Task: estimate the DFT (PBEsol) result for Mo2RhC (space group P6_3/mmc).
Answer: elastic modulus C33 475.4 GPa, elastic modulus C44 103.4 GPa, Poisson's ratio (Voigt–Reuss–Hill average) 0.314, polycrystalline longitudinal sound velocity 6.613 km s⁻¹, vt (polycrystal) 3.442 km s⁻¹ and Debye temperature from elastic constants 491.3 K